crystal & space group & method & result \\
\hline
Sr8Mg2Ag & C2/m & DFT (r2SCAN) & stiffness coefficient c$_{11}$ 23.5 GPa; stiffness coefficient c$_{12}$ 10.2 GPa; stiffness coefficient c$_{13}$ 12.4 GPa; stiffness coefficient c$_{22}$ 28.0 GPa; stiffness coefficient c$_{23}$ 10.4 GPa; stiffness coefficient c$_{33}$ 26.5 GPa \\
YMnAlS4 & Imma & DFT (r2SCAN) & stiffness coefficient c$_{44}$ 39.0 GPa; stiffness coefficient c$_{55}$ 40.0 GPa; stiffness coefficient c$_{66}$ 27.9 GPa \\